Calculated properties

Q: What does LAK ΔSCF on r2SCAN geometries give for an O atom (neighbours In at 2.13 Å (which has 6 O), In at 2.17 Å (5 O), In at 2.18 Å (5 O), In at 2.23 Å (6 O)) in amorphous oxide with a metal composition of In:Ga:Zn = 5:1:6 (undefected host, quenched structure no. 1) (remark: not checked against measurements; a learned potential made the glass)?
A: The O 1s core-level binding energy shift relative to the O average in the defect-free film is 0.09 eV.

Task: estimate the LAK ΔSCF on r2SCAN geometries result for an O atom (neighbours Ga at 1.85 Å (which has 4 O), Zn at 1.95 Å (4 O), In at 2.01 Å (5 O)) in amorphous InGaZnO4 of low density (5.24 g/cm³) (defect-free, quenched sample 6) (remark: not checked against measurements; a learned potential made the glass).
Answer: O 1s core-level binding energy shift relative to the O average in the defect-free film -0.51 eV

Task: estimate the r2SCAN ΔSCF result for an O atom (neighbours Zn at 1.92 Å (which has 3 O), Zn at 2.00 Å (5 O), In at 2.08 Å (4 O); 3.13 Å from the defect) at interstitial H (charge -1; as H on metal; nearest metals Zn at 1.6 Å, In at 2.3 Å, In at 2.5 Å, Zn at 2.8 Å and In at 3.1 Å) in amorphous In-Zn oxide (In:Zn = 1:2) (remark: not checked against measurements; a learned potential made the glass; the structure isn't a minimum in HSE06; usually not the lowest form at this charge; includes a lasting rearrangement of the glass; without the cell's charged background, about 0.2 eV higher per unit of positive charge).
Answer: O 1s core-level binding energy shift relative to the O average in the defect-free film 0.33 eV

Q: What does LAK ΔSCF on r2SCAN geometries give for an O atom (bonded to 3 Al at 1.89 to 2.05 Å and 1 Ti at 2.21 Å; 2.3 Å from the defect's centre; 2.1 Å into the amorphous Al2O3 from the electrode's outer plane) at an O vacancy (3.9 Å into the amorphous Al2O3 from the electrode's outer plane) in a stack of TiN(001)/a-Al2O3/TiN(001) stack with 5.2 extra O atoms per nm² (remark: atoms' shifts narrowly missed their lab check; one small model of the interface; the stack has a lower, rebuilt form; the shift's zero is unsure by a few tenths of an eV)?
A: The ΔBE(O 1s) vs. the defect-free a-Al2O3 average at 3–5.5 Å from the metal is -0.13 eV.

Q: What does HSE06 ΔSCF on r2SCAN geometries give for an O atom (neighbours Zn at 2.00 Å (which has 4 O), In at 2.09 Å (5 O), In at 2.20 Å (5 O), In at 2.45 Å (6 O); 2.23 Å from the defect) at an O vacancy (charge +2; the missing O was bonded to 2 In, 1 Ga and 1 Zn; nearest metals Zn at 2.0 Å, In at 2.3 Å, In at 2.4 Å, Ga at 2.5 Å and Ga at 2.7 Å) in amorphous oxide with a metal composition of In:Ga:Zn = 4:2:3 (remark: not checked against measurements; a learned potential made the glass; without the cell's charged background, about 0.2 eV higher per unit of positive charge)?
A: The O 1s core-level binding energy shift relative to the O average in the defect-free film is 0.16 eV.

Q: What does r2SCAN ΔSCF on HSE06 geometries give for an O atom (bonded to 1 Si at 1.61 Å and 1 Hf at 2.12 Å with an angle of 126°; 0.7 Å into the amorphous SiO2 from the interface) in a stack of o-Hf0.5Zr0.5O2(100)/a-SiO2 heterostructure (remark: atoms' shifts narrowly missed their lab check; one small model of the interface; the alloy is an ordered stand-in; includes this model's interface dipole)?
A: The O 1s CLS (ref. mean BE inside o-Hf0.5Zr0.5O2) is -0.24 eV.

Task: estimate the r2SCAN ΔSCF on HSE06 geometries result for an O atom (bonded to 2 Si at 1.61 to 1.70 Å with an angle of 160°; 1.7 Å from the defect's centre; at the Si/SiO2 interface at the channel's lower face) at a Si dangling bond (backed by two Si and one O) (charge -1; 0.1 Å into the Si from the Si/SiO2 interface at the channel's lower face) in a stack of HfO2 on Si(001) with an interfacial SiO2 layer (remark: atoms' shifts narrowly missed their lab check; one small model of the interface).
Answer: O 1s core-level shift relative to the mean binding energy inside the defect-free amorphous SiO2 on the channel's upper face -2.21 eV

Task: estimate the r2SCAN ΔSCF on r2SCAN+rVV10 geometries result for an O atom (bonded to C) of intact adsorbed CO on Mo(110), with half a layer of O in threefold hollows (2×1) (coverage 0.89 per nm²) (remark: not checked against measurements).
Answer: O 1s binding energy shift relative to O bonded to C in gas-phase CO (work function of the adsorbate-free surface added) -6.20 eV, initial-state contribution to the O 1s core-level shift relative to O bonded to C in gas-phase CO, with the work function of the adsorbate-free surface added -0.60 eV and final-state component ΔE_final of the O 1s shift from O bonded to C in CO gas, after addition of the work function of the surface without adsorbate -5.60 eV

Task: estimate the r2SCAN ΔSCF on HSE06 geometries result for an O atom (bonded to 3 Si at 1.82 to 1.83 Å; 5.0 Å from the defect's centre; 3.3 Å into the amorphous SiO2 from the interface) at an O vacancy (charge +2; 0.5 Å into the monoclinic HfO2 from the interface) in a stack of interface model of monoclinic HfO2(001) on a-SiO2 (remark: atoms' shifts narrowly missed their lab check; one small model of the interface; atoms move off their sites; not converged with the cell's size).
Answer: O 1s binding energy shift with respect to the same atom without the defect 2.55 eV

Q: What does PBEsol ΔSCF on r2SCAN+rVV10 geometries give for an O atom (bonded to C; O-C 1.19 Å) of intact adsorbed dicobalt hexacarbonyl tert-butylacetylene on pristine rhodium (111) substrate (adsorption density 1.01 nm⁻²) (remark: not checked against measurements; at best metastable, as a reacted form is lower)?
A: The core-level O 1s binding-energy shift (relative to O bonded to C in gaseous CCTBA, after adding the adsorbate-free surface's work function) is -2.89 eV.

Task: estimate the LAK ΔSCF on r2SCAN geometries result for an O atom (neighbours Zn at 2.02 Å (which has 4 O), Zn at 2.04 Å (4 O), In at 2.13 Å (5 O), In at 2.57 Å (6 O), In at 2.62 Å (5 O); 1.77 Å from the defect) at an O vacancy (charge +2; the missing O was bonded to 3 In and 1 Zn; nearest metals In at 2.0 Å, In at 2.2 Å, In at 2.6 Å, Zn at 2.8 Å and Zn at 2.9 Å) in amorphous indium-zinc oxide (1:3 In:Zn) (remark: not checked against measurements; a learned potential made the glass; includes a lasting rearrangement of the glass; without the cell's charged background, about 0.2 eV higher per unit of positive charge).
Answer: O 1s core-level binding energy shift relative to the O average in the defect-free film -0.04 eV

Q: What does HSE06 ΔSCF on r2SCAN+rVV10 geometries give for a surface O atom (bonded to H and 2 La, and to Hf of the adsorbate; level with the adsorbate-free surface's top heavy atom) beside the adsorbed product of the step O-H* + O-Hf(NEtMe)3* → (O)2Hf(NEtMe)2* + HNEtMe (earlier: Hf(NEtMe)4 binds at O-H and loses NEtMe as HNEtMe) on hydroxyl-terminated hexagonal La2O3(0001) with a surface OH density of 10.0 nm⁻² (adsorption density 0.83 nm⁻²) (remark: its lab check passed, but had no case like this; one of several forms of this termination; the surface is metastable, as it has a lower form; the substrate's O line converged slowly; the product may have lower forms; a little less sure, as it converged slowly)?
A: The O 1s binding energy shift relative to the substrate peak is 2.88 eV.

Q: What does HSE06 ΔSCF give for an O atom (bonded to 2 Hf at 1.98 to 1.99 Å with an angle of 128°; 2.5 Å into the amorphous HfO2 from the interface) in a stack of HfO2/Si(001) interface (remark: atoms' shifts narrowly missed their lab check; one small model of the interface)?
A: The O 1s core-electron binding energy shift (ΔCEBE), with the a-HfO2 interior average set to zero is -0.43 eV.

Task: estimate the r2SCAN ΔSCF result for an O atom (neighbours Ga at 1.89 Å (which has 4 O), Zn at 1.97 Å (3 O), Zn at 2.09 Å (5 O), In at 2.16 Å (5 O); 2.58 Å from the defect) at an O vacancy (charge +2; the missing O was bonded to 2 In and 2 Zn; nearest metals In at 2.2 Å, In at 2.3 Å, Zn at 2.4 Å, Zn at 2.8 Å and Zn at 3.0 Å) in amorphous oxide with a metal composition of In:Ga:Zn = 3:1:1 (remark: not checked against measurements; a learned potential made the glass; without the cell's charged background, about 0.2 eV higher per unit of positive charge).
Answer: O 1s core-level binding energy shift relative to the O average in the defect-free film 1.05 eV

Q: What does r2SCAN ΔSCF on r2SCAN+rVV10 geometries give for an O atom (bonded to H and O) of intact adsorbed H2O2 on bare TiSi2 (001) substrate (C54 phase) (adsorption density 0.64 nm⁻²) (remark: not checked against measurements; the thin slab distorts; the surface is metastable, as it has a lower form; at best metastable, as a reacted form is lower)?
A: The O 1s core-level shift relative to O bonded to H and O in gas-phase H2O2 (adsorbate-free surface's work function added) is -5.73 eV, the initial-state part of the O 1s shift (relative to O bonded to H and O in gaseous H2O2, after adding the adsorbate-free surface's work function) is 0.25 eV and the final-state (screening) part of the O 1s shift (relative to O bonded to H and O in gaseous H2O2, after adding the adsorbate-free surface's work function) is -5.98 eV.

Q: What does RPBE ΔSCF on r2SCAN+rVV10 geometries give for an O atom (in C9H10O3Ru; bonded to C and Ru) of reacted tricarbonyl(2,3-dimethylbutadiene)ruthenium (split into C8H10O2Ru (on Ru) and CO (on Ru)) on pristine ruthenium (0001) substrate (adsorption density 0.99 nm⁻²) (remark: not checked against measurements; other products may be lower)?
A: The ΔBE(O 1s) vs. O bonded to C in Ru(dmbd)(CO)3(g) (adsorbate-free surface work function added) is -3.55 eV.